Crystal  Symmetry  Case  Functional  Remark  Result
NH₃ binding to [In(H₂O)₆]³⁺ in water (giving [In(NH₃)(H₂O)₅]³⁺ + H₂O)  -  -  LC-ωPBE-D3(BJ)/SMD//B3LYP-D4 with no outer waters  the same calculation in ωB97M-V/SMD missed its lab check; the method's mean absolute error on like measurements is 8.8 log units  log10 of the binding constant at 25 °C 9.6
reaction Al(acac)(CH3)* → Al(acac)* + CH3* on Al-terminated θ-CuAl2(001) precovered with 10.9 O per nm²  -  1.46 nm² cell, acac: acetylacetonate  optB88-vdW//rev-vdW-DF2  the same calculation in rev-vdW-DF2 missed its lab check on clean surfaces' barriers; the surface itself rearranges; the layer rearranges into a lower form than its reference; an adsorbed state may be short-lived; the layer has a lower arrangement that the search missed; the barrier may be too high, as the path starts above the reactants' lowest state; counts from the reactant's rearranged layer; the top may be too high, as its layer is in a higher form than the reactant's; may include a further rebuilding of the surface; the path may rise further; only an estimate, as no saddle converged  reverse activation barrier from the separately adsorbed products 2.28 eV
4H-SiC(0001), with one H on each top Si atom  -  C atom (in C3H9Si; bonded to 3 H and Si; one of 3 alike) of the adsorbed product of the step Si-H* + SiMe3(NMe2) → Si-SiMe3* + HNMe2, coverage 1.02 per nm²  HSE06 ΔSCF on r2SCAN+rVV10 geometries  its lab check passed, but had no case like this; the product may have lower forms  core-level C 1s binding energy (from the vacuum level of the adsorbate-free surface, calibrated to one measured line) 288.84 eV; core-level C 1s binding-energy shift (relative to the substrate's own line) 0.80 eV
amorphous SiO₂ after drying, with exposed, strained Si and a free OH coverage of 1.4 per nm²  -  reaction HfCp(NMe2)3 → Hf(C5H5)(NMe2)2* + NMe2* (opening one of the surface's Si-O bonds; HfCp(NMe2)3 = (cyclopentadienyl)tris(dimethylamido)hafnium), 1.45 nm² cell, gas at 10 Pa  transition-state theory on r2SCAN+rVV10  this method missed its lab check on sticking probabilities; a lower path may exist; an unconfirmed saddle; one patch of a glass that a learned potential made; the adsorbed molecule has a nearly broken bond; the slab has a lower form; with estimated vibrations  log10 of the net rate per site in s⁻¹, ignoring competing reactions (150 °C) 1.9; log10 of the net rate per site in s⁻¹, ignoring competing reactions (250 °C) 4.0; log10 of the net rate per site in s⁻¹, ignoring competing reactions (350 °C) 4.0; log10 of the net rate per site in s⁻¹, ignoring competing reactions (450 °C) 4.0
the gas-phase dissociative ionization e⁻ + CoCp(CO)2 → CoCp(CO)⁺ + CO + 2 e⁻  -  -  B2GP-PLYP-D3(BJ)//ωB97X-D3(BJ)  not checked against measurements; the double hybrid and the other functionals disagree; a ground state's spin is unsure  thermochemical threshold energy at 0 K 10.32 eV
alpha-Ga2O3  R-3c  interstitial Co  DFT-HSE06  a lower state may be missing; a further charge may be stable; this method missed its lab check  lowest stable charge 0.00 e
gas-phase dissociative electron attachment e⁻ + VCl3(NMe2) → VCl2(NMe2) + Cl⁻  -  -  r2SCAN-D4//ωB97X-D3(BJ)  not checked against measurements  thermochemical threshold energy at 0 K 0.24 eV
Ca5 Pt2  C2/c  r2SCAN structure, axes b < c < a  PBEsol + Boltzmann transport with a constant mean free path  the same calculation in r2SCAN missed its lab check  apparent carrier density from the size of the mean Hall coefficient at 295 K 1.31 ×10²² cm⁻³; Hall mobility at 295 K per nm of mean free path 1.66 cm²/(V s)
N,N'-diisopropyl-N'',N''-dimethylguanidine adsorbed on bare Cu(111)  -  coverage 0.67 per nm², intact  r2SCAN+rVV10  -  shortest bond from adsorbate N to surface Cu 2.00 Å; largest change in C-N bond length on adsorption 0.057 Å
C₂H₂O₄(aq) ⇌ H⁺(aq) + C₂HO₄⁻(aq)  -  ligand, in any protonation state: oxalate  DLPNO-CCSD(T)/CBS//B3LYP-D4 plus ωB97M-V/SMD solvation with no outer waters and a literature proton hydration energy  the same calculation in ωB97M-V/SMD missed its lab check; the method's mean absolute error on like measurements is 3.2 log units  pKa at 25 °C 0.4
InGaZnO₄ with an amorphous structure  -  Zn atom (with a share of the trapped electrons; neighbours O at 1.99, 2.02 and 2.03 Å; nearest metal In at 2.55 Å; 5.51 Å from the defect) at interstitial H (charge -1; as a hydroxyl; nearest metals Zn at 2.5 Å, Ga at 2.6 Å, Ga at 2.6 Å, Zn at 2.7 Å and In at 3.0 Å)  LAK on r2SCAN geometries  such values missed their lab check; a learned potential made the glass; it may ionize in a larger cell; metals trap two of the electrons, and in HSE06 such forms are almost never as stable as charge +1; includes a lasting rearrangement of the glass  quadrupole coupling C_Q of ⁶⁷Zn -13.1 MHz; field-gradient asymmetry η 0.35
gaseous SiHF2Cl  -  name: chlorodifluorosilane  ωB97M-V//ωB97X-D3(BJ)  -  vertical ionization energy 12.75 eV; adiabatic ionization energy 12.15 eV
gaseous Nb(NtBu)H3  -  name: (tert-butylimido)trihydridoniobium  binary-encounter-Bethe (BEB) theory on Hartree-Fock orbitals with an ωB97M-V threshold  not checked against measurements; Hartree-Fock's electronic state may differ from DFT's  peak total electron-impact ionization cross section 18.4 Å²; electron energy at the peak of the ionization cross section 72 eV
AlN (wurtzite), Ge content 18.8% of cation sites, compensating cation vacancies 6.25% of cation sites  -  stress-free, one quasi-random Al36Ge9N48 cell  DFT (LDA)  -  static permittivity perpendicular to c (at fixed strain) 8.55; static permittivity along c (at fixed strain) 10.69
aqueous oxidation of the Si-As bond of Si(OH)3-AsH2 (a cluster model of arsenic-doped silicon) by H2O2  -  3 further explicit waters, etchant at 1 mol/L, multistep oxidation  LC-ωPBE-D3(BJ)/SMD//B3LYP-D4  this method missed its lab check; in ωB97M-V/SMD it lies below a neighboring minimum, so is no barrier from that side  Gibbs energy of the first transition state relative to the separated reactants (Si-O forms and H transfer, 25 °C) 71.5 kJ/mol; Gibbs energy of the second transition state relative to the separated reactants (H transfer, 25 °C) 69.0 kJ/mol
polar orthorhombic (Pca21) HfO2 with Sc on 12.5% of the cation sites and compensating vacancies on 3.12% of the O sites  -  (111) film at +2% biaxial strain, one quasi-random Hf28Sc4O62 cell  DFT-PBEsol  not checked against measurements  lattice constant a 5.240 Å; lattice constant b 5.058 Å; lattice constant c 5.092 Å
CaF2(111)  -  ligand transfer F* + Al(CH3)3 → CH3* + AlF(CH3)2, which hands CH3 to a top Ca atom (originally bonded to 7 F), 1.52 nm² cell  HSE06-D3(BJ)//r2SCAN+rVV10  not checked against measurements  adsorption energy before reaction (negative if bound) -1.66 eV
Mo(110) (clean surface)  -  C atom (bonded to 3 H and S) of intact adsorbed MeSO3H, coverage 0.89 per nm²  r2SCAN ΔSCF on r2SCAN+rVV10 geometries  its lab check passed, but had no case like this; at best metastable, as a reacted form is lower; the hole is probably overscreened in this small cell; a charge-transfer final state, so the main line may lie higher  core-level C 1s binding energy (from the Fermi level, calibrated to one measured line) 287.29 eV
cubic diamond (carbon)  -  substitutional Ni dopant (NiC), net spin 2 μB at charge 0 and 3 μB at charge -1  HISS  the spin is unsure  mass-weighted displacement ΔQ between the charge states (0/-1) 0.86 amu^½ Å; largest displacement of an atom between the charge states (0/-1) 0.09 Å
tungsten (W)  Im3̄m  Si randomly substituted for W, 12.0 per 100 lattice sites  DFT-PBEsol  -  shortest distance from Si to the nearest Si 2.66 Å; shortest distance from Si to the nearest W 2.60 Å; shortest distance from W to the nearest W 2.62 Å
hydrogen loss from adsorbed SiH₂Cl (SiH₂Cl* → SiHCl* + H*) on the Ni/Si-terminated NiSi(010) slab with bulk axes b < a < c  -  -  r2SCAN+rVV10//rev-vdW-DF2  not checked against measurements  reaction energy (each species adsorbed separately) -0.91 eV
hydroxylated m-ZrO₂(1̄11), bridging OH coverage 4.5 nm⁻²  -  reaction O-H* + Hf(NMe2)4 → O-Hf(NMe2)3* + HNMe2 (Hf(NMe2)4 = tetrakis(dimethylamido)hafnium) at a full inhibitor layer of acetylacetone (enol) (bound by Hacac + OH* → C5H7O2* + H2O; 3.0 per nm²), 1.33 nm² cell, gas at 10 Pa  transition-state theory on optB88-vdW//r2SCAN+rVV10  not checked against measurements; a higher saddle may lie on the way; an unconfirmed saddle; with estimated vibrations  Arrhenius activation energy of the reaction from the adsorbed state (250 °C) 2.62 eV; log10 of the rate constant of the reaction from the adsorbed state in s⁻¹ (250 °C) -18.2; log10 of the reaction probability per collision (250 °C) -32.7
Σ3 (771)/(113)[11̄0] asymmetric tilt boundary in a diamond-cubic Si bicrystal  -  -  DFT-PBEsol  from thin grains and few k-points, so it can be tenths of an eV off; the two grains' band edges are offset, which narrows the gap  highest occupied level relative to the bulk valence band maximum -0.04 eV; lowest empty level relative to the bulk conduction band minimum -0.03 eV
hexagonal BaZrSe3  P63/mmc  r2SCAN structure  DFT-r2SCAN  without dispersion, so weakly bound layers or chains may lie too far apart; its Fermi surface is small, so slight doping could change this greatly; it has a gap, or nearly one, in some functional, so may be no metal  ballistic conductance per area (across the (0001) plane) 0.00579 ×10¹⁵ S/m²; ballistic conductance per area (across the (10-10) plane) 0.00795 ×10¹⁵ S/m²; ballistic conductance per area (across the (11-20) plane) 0.00801 ×10¹⁵ S/m²; ballistic conductance per area (across the (10-11) plane) 0.00675 ×10¹⁵ S/m²